DFT results

Within hybrid DFT (HSE06), a (11-20)-oriented trigonal LiLuSTe surface (P3m1) (film thickness 6.1 Å) is found to have a calculated band-gap energy of 2.63 eV.
HfV8MoW2 (P3m1) was studied in DFT (r2SCAN), where its calculated band-gap energy equals 0.00 eV.
Within hybrid DFT (HSE06), hexagonal HfV6Ge6 (P6/mmm) is found to have a calculated band-gap energy of 0.00 eV.
The (110) surface of CaLa4Ag5 (P4/mmm) (10.5 Å film) was studied in BEEF-vdW, where its calculated band-gap energy equals 0.00 eV.
tetragonal Ca4Sn2N (I4_1/amd) was studied in hybrid DFT (HSE06), where its calculated band-gap energy equals 0.00 eV.
Within DFT (r2SCAN), orthorhombic HfTaSi (Ima2) is found to have a calculated band-gap energy of 0.00 eV.
orthorhombic ZrTi2MoZn2 (Cmmm) was studied in hybrid DFT (HSE06), where its calculated band-gap energy equals 0.00 eV.
a (110)-oriented cubic SrLaAuGe surface (F-43m) (film thickness 5.3 Å) was studied in HISS+SOC, where its calculated band-gap energy equals 0.61 eV.
Within DFT (LDA), a (11-20)-oriented hexagonal ZrPdAg surface (P6_3/mmc) (film thickness 4.7 Å) is found to have a calculated band-gap energy of 0.00 eV.
ZrVMoGe2 (Pmc21) was studied in hybrid DFT (HSE06), where its calculated band-gap energy equals 0.00 eV.
The (10-10) surface of MgAu4CuAl2 (R-3m) (3.9 Å film) was studied in vdW-DF-cx, where its calculated band-gap energy equals 0.00 eV.
The (001) surface of V3SiC (Pnma) (11.1 Å film) was studied in hybrid DFT (HSE06), where its calculated band-gap energy equals 0.00 eV.
Within HSEsol, a (11-20)-oriented rhombohedral In3Al2P3Sb2 surface (R3m) (film thickness 8.4 Å) is found to have a calculated band-gap energy of 1.56 eV.
a (110)-oriented monoclinic K2ZrF6 surface (C2/c) (film thickness 11.3 Å) was studied in HISS, where its calculated band-gap energy equals 9.02 eV.
Within SOGGA, a (101) film of CaLa2O2 (about 12 Å thick (on the ordered crystal's own axes), with Pr for the outermost La) is found to have a calculated band-gap energy of 0.00 eV.
a (001)-oriented orthorhombic MgTi4N5 surface (Immm) (film thickness 22.4 Å) was studied in hybrid DFT (HSE06), where its calculated band-gap energy equals 0.00 eV.
Within hybrid DFT (HSE06), a (0001)-oriented film of MgAg3Zn3 (slab thickness of about 9 Å, indexed in the ordered cell, Ag atoms nearest the surface replaced with Au) is found to have a calculated band-gap energy of 0.00 eV.
hexagonal Hf3Ir2CuAl3 (P-62m) was studied in DFT (r2SCAN), where its calculated band-gap energy equals 0.00 eV.
The (11-20) surface of CsInBiH (P3m1) (9.5 Å film) was studied in LAK, where its calculated band-gap energy equals 1.15 eV.
a (110)-oriented tetragonal Ba9Ga4 surface (I4/m) (film thickness 9.4 Å) was studied in DFT (r2SCAN), where its calculated band-gap energy equals 0.00 eV.
Within DFT-PBEsol, monoclinic ZnHgIn8Sb8Se2 (Cm) is found to have a calculated band-gap energy of 0.00 eV.
The (11-20) surface of LaOH (R-3m) (10.0 Å film) was studied in TASK (remark: doubtful), where its calculated band-gap energy equals 3.92 eV.
monoclinic TiNb2Ga3 (P2/m) was studied in DFT-PBEsol, where its calculated band-gap energy equals 0.00 eV.
Within HISS, the (001) surface of LuBiO4 (P2/c) (10.8 Å film) is found to have a calculated band-gap energy of 3.12 eV.